First-principles data

formula, functional, magnitude of C_Q(La) [MHz], highest zero-field quadrupole resonance frequency of the La nuclei [MHz], zz component of the Nb electric-field-gradient tensor in its principal axis system [×10²¹ V/m²], Nb quadrupolar asymmetry parameter η_Q, magnitude of C_Q(Nb) [MHz], highest zero-field quadrupole resonance frequency of the Nb nuclei [MHz]
double perovskite Ca2LaNbO6, r²SCAN, 81.0, 16.5, -4.20, 0.73, 32.5, 5.17